4H-SiC, complex formed by a Sc-on-Si substitution and a Cl-on-C substitution, 4H polytype, charge +1, spin 1/2, on the quasi-cubic site of C and the quasi-cubic site of Si, about Cs symmetry, nucleus: C with 4 Si at 1.87 to 1.89 Å, 4.37 Å from the atom with the most spin, mean of 2 alike; HSE06; principal ¹³C hyperfine coupling constant of smallest magnitude: 34.7 MHz; ¹³C hyperfine tensor eigenvalue with the second-largest absolute value: 34.8 MHz; largest-magnitude principal value of the ¹³C hyperfine tensor: 38.5 MHz; core-polarization contribution to the ¹³C isotropic hyperfine coupling constant: -0.32 MHz
cubic diamond (C), complex formed by a C self-interstitial and substitutional Be, charge -1, spin 1/2, about C1 symmetry, nucleus: C with 3 C at 1.51 to 1.53 Å and 1 Be at 1.65 Å, 2.25 Å from the atom with the most spin; HSE06 (remark: this charge is never the stable one); principal ¹³C hyperfine coupling constant of smallest magnitude: 49.0 MHz; ¹³C hyperfine tensor eigenvalue with the second-largest absolute value: 50.1 MHz; largest-magnitude principal value of the ¹³C hyperfine tensor: 70.3 MHz; core-polarization contribution to the ¹³C isotropic hyperfine coupling constant: -6.49 MHz
wurtzite AlN, complex formed by a Li-on-Al substitution and a C-on-N substitution, charge 0, spin 1/2, about Cs symmetry, nucleus: C with 1 N at 1.55 Å and 4 Al at 1.90 to 2.27 Å, part of the defect and with the most spin; HSE06 (remark: this charge is never the stable one); principal ¹³C hyperfine coupling constant of smallest magnitude: -5.03 MHz; ¹³C hyperfine tensor eigenvalue with the second-largest absolute value: -7.69 MHz; largest-magnitude principal value of the ¹³C hyperfine tensor: 159 MHz; core-polarization contribution to the ¹³C isotropic hyperfine coupling constant: -63.0 MHz